Calculations on W4Si3Ge5 (Imm2, orthorhombic) with r2SCAN yield a mean bond length at the Ge site for 10-fold coordination of 2.688 Å.